crystal	space group	experiment	functional	remark	formation energy [eV per atom]
GaZr3O	Cmcm, no. 63	-	DFT (LDA)	doubtful: it includes the strain energy of another functional's geometry	-1.57
La6ZnIn	I4/mmm	-	r2SCAN+SOC	doubtful: it includes the strain energy of another functional's geometry	-0.23
TiHf2N2O3	Amm2, no. 38	-	DFT (LDA)	doubtful: it includes the strain energy of another functional's geometry	-3.09
In2Ag2Au3	C2/m, no. 12	-	MACE-MPA-0 (machine-learned potential)	-	-0.10
Y4GeBiTe2	P2/m, no. 10	-	r2SCAN+SOC	-	-1.41
Ti2NbGe	P21/m	-	BEEF-vdW	doubtful: it includes the strain energy of another functional's geometry	-0.34
tetragonal TlS	I4/mcm, no. 140	formation enthalpy = -52.72 kJ/mol, or -0.2732 eV/atom (298 K)	r2SCAN+rVV10	doubtful: it includes the strain energy of another functional's geometry	-0.37
CuAg2NTe4	P-42_1m, no. 113	-	DFT-PBEsol	-	0.33